Simulation summary

Al3Ga2Ta2Zn (P-4m2) was studied in r²SCAN (remark: +0.54 eV on another face), where its E_ads(H) − E_ads(N) (r2SCAN) equals 1.39 eV.
Within r²SCAN, TiMo5 (C2/m) (remark: +1.26 eV and +1.23 eV on other faces) is found to have an E_ads(H) − E_ads(N) (r2SCAN) of 1.54 eV.